Formula  Space group  Case  Theory  Result
Ru  -  Lu(Ru), 1 out of 36  GGA-PBEsol  lattice parameter along the a axis 2.703 Å; unit-cell parameter c 4.278 Å; average distance from the impurity site to the 12 nearest atoms 2.747 Å; relative change in mean atomic volume 1.626 %
VW₂B₂  P4/mbm, tetragonal  C(B), 1 out of 12  r2SCAN meta-GGA  lattice parameter along the a axis 5.862 Å; unit-cell parameter c 3.132 Å; average distance from the impurity site to its closest neighbour 1.980 Å; relative change in mean atomic volume -0.443 %
LiScI4  C2/m  Te substituting for I (next to 1 Li and 2 Sc), 1 in 24  r2SCAN+D3(BJ)  lattice parameter along the a axis 15.39 Å; unit-cell parameter b 4.156 Å; unit-cell parameter c 7.232 Å; average distance from the impurity site to the 3 nearest atoms 3.013 Å; relative change in mean atomic volume -0.031 %
Cd₃ZnO₄  Pmn2₁, orthorhombic  Au(Cd) (site 1 of 2), 1 out of 12  r2SCAN meta-GGA  lattice parameter along the a axis 7.184 Å; unit-cell parameter b 6.013 Å; unit-cell parameter c 5.562 Å; average distance from the impurity site to the 4 nearest atoms 2.358 Å; relative change in mean atomic volume -0.029 %